First-principles data

According to r²SCAN, AgNbO3 in R-3 has a crystal density of 6.12 g/cm^3 and an E_coh of 5.65 eV/atom. In the lab, AgNbO3 (perovskite type) shows a density of 6.782 g/cm³ (X-ray cell volume).
At the HSE level, Si7H10 in No. 146 shows a calculated Eg^dir of 3.95 eV.